First-principles data

Q: What does LAK on r2SCAN geometries give for an In atom (bonded to 6 O at 2.10 to 2.61 Å) in a-InGaZnO4 (undefected host, quenched structure no. 7) (remark: such values missed their lab check, which had only other elements; a learned potential made the glass)?
A: The ¹¹⁵In nuclear quadrupole coupling constant (C_Q) is -224 MHz.

Task: estimate the HSE06 on r2SCAN geometries result for an In atom (bonded to 5 O; 2.74 Å from the defect) at an O vacancy holding one H (charge +1; as H on metal; the missing O was bonded to 1 In, 1 Ga and 1 Zn; nearest metals Zn at 1.8 Å, Ga at 2.0 Å, In at 2.7 Å, Zn at 3.3 Å and Zn at 3.4 Å) in amorphous indium gallium zinc oxide with an atomic ratio of In:Ga:Zn = 5:1:6 (remark: such values missed their lab check, which had only other elements; a learned potential made the glass).
Answer: ¹¹⁵In nuclear quadrupole coupling constant (C_Q) 258 MHz

Task: estimate the HSE06 on r2SCAN geometries result for an In atom (bonded to 5 O; 3.88 Å from the defect) at an O vacancy holding two H (charge +2; as one H on metal and a hydroxyl; the missing O was bonded to 2 In, 1 Ga and 1 Zn; nearest metals Ga at 1.7 Å, In at 2.2 Å, Zn at 2.6 Å, In at 2.7 Å and Ga at 3.7 Å) in amorphous In-Ga-Zn oxide (In:Ga:Zn = 1:3:2) (remark: such values missed their lab check, which had only other elements; a learned potential made the glass).
Answer: ¹¹⁵In nuclear quadrupole coupling constant (C_Q) -268 MHz

Task: estimate the r2SCAN with semicore states result for an In atom (bonded to 5 O at 2.07 to 2.32 Å) (the higher in coupling of 2 such) in a-In-Ga-O (cation ratio In:Ga = 3:1) (undefected host, quenched structure no. 4) (remark: such values missed their lab check, which had only other elements; a learned potential made the glass).
Answer: ¹¹⁵In nuclear quadrupole coupling constant (C_Q) 440 MHz

Task: estimate the HSE06 on r2SCAN geometries result for an In atom (with a share of the trapped electrons; neighbours O at 2.11, 2.22, 2.22, 2.37 and 2.39 Å; nearest metal Ga at 2.77 Å; 1.86 Å from the defect) at an O vacancy holding one H (charge -1; as H on metal; the missing O was bonded to 1 In and 2 Ga; nearest metals Ga at 1.4 Å, In at 1.9 Å, Ga at 2.1 Å, In at 3.4 Å and Ga at 3.5 Å) in amorphous indium gallium zinc oxide with an atomic ratio of In:Ga:Zn = 1:4:1 (remark: such values missed their lab check, which had only other elements; a learned potential made the glass; metals trap two of the electrons, and in HSE06 such forms are almost never as stable as charge +1).
Answer: ¹¹⁵In nuclear quadrupole coupling constant (C_Q) -284 MHz and quadrupolar asymmetry parameter η_Q 0.74

Q: What does HSE06 on r2SCAN geometries give for an In atom (bonded to 6 O; to 5 O without the defect; 2.75 Å from the defect) at interstitial H (charge -1; as a hydroxyl; nearest metals Zn at 2.3 Å, Zn at 2.4 Å, In at 2.5 Å, In at 2.7 Å and In at 3.3 Å) in amorphous indium gallium zinc oxide with an atomic ratio of In:Ga:Zn = 2:1:2 (remark: such values missed their lab check, which had only other elements; a learned potential made the glass; metals trap two of the electrons, and in HSE06 such forms are almost never as stable as charge +1; includes a lasting rearrangement of the glass)?
A: The ¹¹⁵In nuclear quadrupole coupling constant (C_Q) is 191 MHz.

Task: estimate the LAK on r2SCAN geometries result for an In atom (bonded to 6 O; 2.77 Å from the defect) at an O vacancy holding two H (charge +2; as one H on metal and a hydroxyl; the missing O was bonded to 1 In, 1 Ga and 1 Zn; nearest metals Ga at 1.8 Å, Zn at 2.1 Å, In at 2.1 Å, Ga at 3.0 Å and Zn at 3.6 Å) in amorphous indium gallium zinc oxide with an atomic ratio of In:Ga:Zn = 2:1:1 (remark: such values missed their lab check, which had only other elements; a learned potential made the glass; includes a lasting rearrangement of the glass; the sign means little, as η is near 1).
Answer: ¹¹⁵In nuclear quadrupole coupling constant (C_Q) -146 MHz

Q: What does LAK on r2SCAN geometries give for an In atom (bonded to 5 O; to 6 O without the defect; 2.03 Å from the defect) at an O vacancy (charge +2; the missing O was bonded to 1 In and 3 Ga; nearest metals In at 2.0 Å, Ga at 2.2 Å, Ga at 2.4 Å, Ga at 2.8 Å and Ga at 3.3 Å) in a-In-Ga-O (cation ratio In:Ga = 1:5) (remark: such values missed their lab check, which had only other elements; a learned potential made the glass; includes a lasting rearrangement of the glass)?
A: The ¹¹⁵In nuclear quadrupole coupling constant (C_Q) is 304 MHz.

Q: What does DFT (r2SCAN) give for an In atom (with a share of the trapped electrons; neighbours O at 2.18, 2.21, 2.24 and 2.30 Å; nearest metal Zn at 2.70 Å; 3.6 Å from the defect) at interstitial H (charge -1; as a hydroxyl; nearest metals Zn at 2.3 Å, Zn at 2.4 Å, Zn at 2.5 Å, Zn at 2.7 Å and Zn at 2.9 Å) in a-In-Zn-O (cation ratio In:Zn = 1:3) (remark: such values missed their lab check, which had only other elements; a learned potential made the glass; it may ionize in a larger cell; metals trap two of the electrons, and in HSE06 such forms are almost never as stable as charge +1; includes a lasting rearrangement of the glass)?
A: The ¹¹⁵In nuclear quadrupole coupling constant (C_Q) is -115 MHz and the quadrupolar asymmetry parameter η_Q is 0.85.

Q: What does DFT (r2SCAN) give for an In atom (with a share of the trapped electrons; neighbours O at 2.07, 2.11 and 2.16 Å; nearest metal In at 2.80 Å; 1.76 Å from the defect) at an O vacancy (charge 0; the missing O was bonded to 4 In; nearest metals In at 1.8 Å, In at 2.0 Å, In at 2.6 Å, In at 3.0 Å and In at 3.7 Å) in a-In2O3 (remark: such values missed their lab check, which had only other elements; a learned potential made the glass; it may ionize in a larger cell)?
A: The ¹¹⁵In nuclear quadrupole coupling constant (C_Q) is 233 MHz and the quadrupolar asymmetry parameter η_Q is 0.59.

Q: What does DFT (r2SCAN) give for an In atom (bonded to 5 O; 3.41 Å from the defect) at interstitial H (charge -1; as H on metal; nearest metals In at 1.9 Å, In at 2.2 Å, In at 2.5 Å, In at 3.4 Å and In at 3.6 Å) in amorphous In-Ga-Zn oxide (In:Ga:Zn = 10:1:1) (remark: such values missed their lab check, which had only other elements; a learned potential made the glass; usually not the lowest form at this charge; includes a lasting rearrangement of the glass)?
A: The ¹¹⁵In nuclear quadrupole coupling constant (C_Q) is 248 MHz and the quadrupolar asymmetry parameter η_Q is 0.67.

Q: What does LAK on r2SCAN geometries give for an In atom (with a share of the trapped electrons; neighbours O at 2.12, 2.20, 2.35, 2.39 and 2.44 Å; nearest metal In at 2.74 Å; 2.7 Å from the defect) at interstitial H (charge -1; as a hydroxyl; nearest metals Ga at 2.4 Å, In at 2.7 Å, In at 2.8 Å, Zn at 3.0 Å and In at 3.0 Å) in amorphous indium gallium zinc oxide with an atomic ratio of In:Ga:Zn = 1:1:2 (remark: such values missed their lab check, which had only other elements; a learned potential made the glass; it may ionize in a larger cell; metals trap two of the electrons, and in HSE06 such forms are almost never as stable as charge +1; includes a lasting rearrangement of the glass)?
A: The ¹¹⁵In nuclear quadrupole coupling constant (C_Q) is -324 MHz and the quadrupolar asymmetry parameter η_Q is 0.65.